Formula & Space group & System & Method & Remark & Result \\
\hline
tetragonal HfCo₂Si₂ & I4/mmm, no. 139 & +3% axial strain in the [110] direction & PBEsol & - & density of states within about 0.2 eV of the Fermi energy 0.597 states/eV per atom; energy difference ΔE with respect to the unstrained lattice 10.31 meV/atom; uniaxial stress σ (positive in tension) 7.802 GPa \\
Co2Ir3Al4 & Pmmm & spins 120° spiral & PBEsol & doubtful & energy relative to the state initialized with parallel spins 37.25 meV per Co atom \\
tetragonal TaP & I4₁md, no. 109 & -2% axial strain in the [001] direction & r²SCAN & - & average lateral strain 0.511 % \\
Sr2CuFeO3Se & P4/nmm & - & LDA & doubtful: it includes the strain energy of another functional's geometry & ΔHf -1.99 eV atom⁻¹ \\
monoclinic MoZn₂O₄ & C2/c, no. 15 & +1.2% axial strain in the [010] direction & HSE06 & - & theoretical smallest valence-to-conduction band gap at the same k-point 1.149 eV \\
monoclinic RuSc₂LiO₆ & C2/m, no. 12 & - & SevenNet-l3i5 (machine-learned potential) & - & modulus of rigidity (Hill average) 24.94 GPa; modulus of elasticity (Hill average) 66.67 GPa; ν_VRH 0.337; longitudinal acoustic velocity (polycrystalline average) 4.913 km s⁻¹; isotropic aggregate VS 2.439 km s⁻¹; θD from elastic constants 359.6 K \\
Ti3S2Te4 & P3m1 & - & rev-vdW-DF2 & - & density of states within about 0.2 eV of the Fermi energy 0.486 states/eV per atom \\
WIr3Co2 & C2/m & -2.25% uniaxial strain along [001], other dimensions held & PBEsol & - & density of states within about 0.2 eV of the Fermi energy 1.135 states/eV per atom; spin polarization near EF -19.90 %; maximum local spin moment 0.952 μB; energy difference ΔE with respect to the unstrained lattice 10.27 meV/atom; uniaxial stress σ (positive in tension) -11.15 GPa \\
Ti2Cu3 & P4/nmm & +2.25% shear strain between [100] and [001] & PBEsol & - & total magnetic moment per atom 0.06 μB per atom \\
Nb6AlSnC2 & Fm-3m & - & MACE-MPA-0 (machine-learned potential) & - & lowest zone-centre optic mode frequency (negative when imaginary) -67.08 cm⁻¹ \\
NbRh7 & Fm-3m & - & GFN1-xTB (tight binding) & - & modulus of rigidity (Hill average) 120.8 GPa; modulus of elasticity (Hill average) 303.9 GPa; C11 339.3 GPa; C12 143.5 GPa; C44 139.1 GPa; ν_VRH 0.257 \\
CaIrAu & Imma & - & PBEsol & - & cell volume per atom 18.9 A^3/atom \\